Simulation summary

Formula, Space group, Theory, Remark, Result
RhAuCu₄, No. 216, HSE, -, DOS within ~0.2 eV of E_F 0.279 states/eV per atom; polycrystalline shear modulus in the Voigt-Reuss-Hill approximation 57.78 GPa; E_VRH 154.1 GPa; second-order elastic constant C11 213.4 GPa; second-order elastic constant C12 124.5 GPa; second-order elastic constant C44 68.88 GPa
Ba2ZrPdO6, Fm-3m, PET-OMAD-S (machine-learned potential), without LO-TO splitting, highest phonon wavenumber at q = 0 (without LO–TO splitting) 724 cm-1